Formula & Symmetry & Case & Theory & Remark & Bulk modulus [GPa] \\
\hline
In5AlP3Sb3 & Amm2 & - & GGA-PBEsol & - & 59 \\
ordered MnSe0.75S0.25 & P-43m & lattice fixed to that of Mg4Se3S & SevenNet-0 (machine-learned potential) & - & 53 \\
Hf2C & P-3m1 & - & r²SCAN & - & 148 \\
InTlBr6 & R-3 & - & DFT-LDA & - & 39 \\
NiCuAl2 & Imm2 & - & EAM (force field) & doubtful: it relaxed to a cell whose proportions differ from the given one's by over 8% & 73 \\
MgRuIrSn & F-43m & - & r²SCAN & - & 189 \\
half-Heusler HfPtPb & - & - & DFT-LDA & - & 150 \\
half-Heusler TiNiPb & F-43m & - & r²SCAN & - & 125 \\
Hf3RhFe2Al3 & P-62m & - & MACE-MPA-0 (machine-learned potential) & - & 130 \\
ScNbN2 & P-3m1 & - & PET-OMAD-S (machine-learned potential) & - & 246 \\
Mg3AsCl3 & Pm & - & PET-OMAD-S (machine-learned potential) & - & 18 \\
TaVCo6 & Pmm2 & - & GGA-PBEsol & - & 218 \\
GaSeO & P1 & - & r²SCAN & doubtful: the k-mesh, or the interpolation on it, may be too coarse & 67 \\
TaWCo4 & P-3m1 & - & GGA-PBEsol & - & 296 \\
Ag4TeO5 & I4/m & - & PET-OMAD-S (machine-learned potential) & - & 93 \\
Mn2HfTeO8 & Cmmm & - & MACE-MPA-0 (machine-learned potential) & doubtful: it relaxed to a cell whose proportions differ from the given one's by over 8% & 147 \\
VRh & Pmma & - & GGA-PBEsol & - & 257 \\
NbCo2B4 & Immm & - & GGA-PBEsol & - & 309 \\
NaZnP & P-6m2 & - & GGA-PBEsol & - & 46 \\
ZnAt2 & I-42d & - & HISS & - & 7 \\
LaCoAs & I4_1md & - & GGA-PBEsol & - & 113 \\
Zr6CuAuAl4 & I4/mmm & - & r²SCAN & - & 115 \\
MnFe2Co & I4/mmm & - & MEAM (force field) & - & 183 \\
Zr4AgIn3 & P4/mmm & - & GGA-PBEsol & - & 108 \\
NaLi2LaBi2 & P-3m1 & - & optB88-vdW & - & 35 \\
V3WTi2C6 & P-3m1 & - & GGA-PBEsol & - & 315 \\
CdB2C8N8 & P-3m1 & - & rev-vdW-DF2 & - & 17 \\
Fe5Al3 & Cmmm & - & MEAM (force field) & - & 133 \\
YHfPt2 & P4/mmm & - & GGA-PBEsol & - & 144 \\
SrNi2O6 & P-31m & - & GGA-PBEsol & - & 109 \\
RbNa2MnO4 & I-4 & - & PET-OMat-S (machine-learned potential) & - & 39 \\
SrAg4Ge3 & P4/mmm & - & MACE-MPA-0 (machine-learned potential) & - & 61 \\